Calculated properties

## C5 Hf1 Ta5 (space group No. 12), neutral boron interstitial, 33-atom supercell
r²SCAN+SOC results
density of states within about 0.4 eV of the Fermi level: 0.285 states/eV per atom

## Cd1 Cl6 Cs1 Sc1 (space group No. 149)
DFT-HSE06 results
calculated smallest direct gap: 5.187 eV

## Cr1 Hf1 Ir1 Ti1 (space group No. 139)
AM05 results
formation energy: -0.46 eV per atom

## Ge1 Pb1 Si5 Sn1 (space group No. 8)
DFT-PBEsol results
density of states within about 0.4 eV of the Fermi level: 0.103 states/eV per atom

## WAs₂ (tungsten diarsenide) (space group No. 12), antimony on the arsenic site (8-fold site), 1 in every 24 substituted
DFT-HSE06 results
remark: doubtful: it includes the strain energy of another functional's geometry
substitution energy: 0.71 eV

## As2 Cu2 Li3 Na1 (space group No. 6)
DFT-HSE06 results
calculated band gap: 0.70 eV

## Cd4 Mg1 Se5 (space group No. 82)
DFT (LDA) results
mean electron effective mass: 0.07 electron masses

## TaMoN (space group P4/nmm), Au substituting for Mo, 1 in 8
TASK results
density of states within about 0.4 eV of the Fermi level: 0.336 states/eV per atom

## NiAs-type nickel polonide, (101̄0) surface plane, 7.2 Å slab
DFT (LDA) results
surface energy: 0.82 J/m²

## Nb1 Ni2 Rh1 (space group No. 59), (001) surface plane, 4.6 Å slab
DFT-PBEsol results
surface energy: 2.82 J/m²

## Al2 In1 Sb3 (space group No. 5), (100) surface plane, 6.7 Å slab
MS-PBEl results
electron affinity: 4.57 eV

## Ag1 In2 (space group No. 225), neutral oxygen interstitial, 24-atom supercell
DFT-HSE06 results
density of states within about 0.4 eV of the Fermi level: 0.298 states/eV per atom

## In4Se3S2 (space group C2/m)
optB86b-vdW results
remark: doubtful: it includes the strain energy of another functional's geometry
formation energy: -0.53 eV per atom

## Nb1 Te8 Zr3 (space group No. 166), aluminum on the niobium site, 1 in every 4 substituted
HSE06+D3(BJ) results
density of states within about 0.4 eV of the Fermi level: 0.320 states/eV per atom

## Pt3In2 (space group P63/mmc), Lu substituting for In (site 1 of 3), 1 in 16
DFT-r2SCAN results
density of states within about 0.4 eV of the Fermi level: 0.207 states/eV per atom

## Mg1 Pb3 S5 Sn1 (space group No. 160), (112̄0) surface plane, 8.1 Å slab
PET-MAD-S 1.6 (machine-learned potential) results
remark: doubtful: the cells may differ in a second way, such as a distortion that only some of them made, so their differences needn't come from the stated change
surface energy: 0.24 J/m²

## Co2 In4 Sc3 (space group No. 174), iron on the cobalt site (6-fold site), 1 in every 6 substituted
SOGGA11 results
density of states within about 0.4 eV of the Fermi level: 0.671 states/eV per atom
spin polarisation near the Fermi level: -16.83 %
net spin moment of the cell: 2.174 μB
largest spin moment on one atom: 1.954 μB

## Bi2 Sb4 Se4 Te5 (space group No. 8)
HISS results
calculated smallest direct gap: 0.438 eV

## Cu2 La2 O5 (space group No. 55), zinc on the copper site, 1 in every 8 substituted
optB88-vdW results
remark: doubtful: it includes the strain energy of another functional's geometry
substitution energy: -1.12 eV

## Cs2PdHgCl6 (space group I4/mmm)
optB88-vdW results
remark: doubtful: it includes the strain energy of another functional's geometry
formation energy: -1.41 eV per atom

## As1 Au1 K1 Rb1 (space group No. 40), (110) surface plane, 9.7 Å slab
DFT-PBEsol results
ionization potential: 1.81 eV

## Cd1 Pb5 Se3 Te3 (space group No. 1), neutral antisite tellurium on the lead sublattice (next to 5 Se and 1 Te), 24-atom supercell
DFT-PBEsol results
mean outward shift of the defect site's first shell of neighbours: -0.041 Å
largest shift of a host atom: 0.508 Å

## Hf4 Se5 Te3 (space group No. 156), sulfur on the selenium site (site 3 of 5), 1 in every 15 substituted
r²SCAN+D3(BJ) results
lattice constant a: 3.818 Å
lattice constant c: 25.70 Å
mean distance from the doped site to its 3 nearest neighbours: 2.530 Å
change in volume per atom: -0.395 %

## GeS (germanium(II) sulfide), indium on the germanium site in a sheet, 1 in every 16 substituted
DFT-PBEsol results
remark: doubtful
electron affinity: 5.24 eV

## 2H β-gallium monoselenide, boron on the selenium site, 1 in every 16 substituted
rVV10 results
substitution energy: 3.79 eV

## Pt2 Ti1 (space group No. 71)
DFT-r2SCAN results
density of states within about 0.2 eV of the Fermi level: 0.579 states/eV per atom
mean Fermi velocity: 4.473 10⁵ m/s

## EuH2 (space group Pnma), (010) surface, 5.4 Å film
DFT-PBEsol results
surface energy: 0.85 J/m²

## C4 O1 Ti5 (space group No. 166), neutral carbon vacancy (site 2 of 2), 40-atom supercell
DFT-r2SCAN results
density of states within about 0.4 eV of the Fermi level: 0.323 states/eV per atom

## As1 Bi3 Se3 (space group No. 11)
r²SCAN+D4 results
calculated band gap: 0.75 eV

## Au1 Ba1 Mg1 Zn1 (space group No. 160), neutral magnesium vacancy, 32-atom supercell
DFT-PBEsol results
density of states within about 0.4 eV of the Fermi level: 0.583 states/eV per atom

## Ir3 Rh1 (space group No. 139), (100) surface plane, 7.6 Å slab
DFT-HSE06 results
density of states within about 0.2 eV of the Fermi level: 1.266 states/eV per atom

## Hf3 N7 Ti2 Zr2 (space group No. 12)
DFT-HSE06 results
calculated band gap: 0.00 eV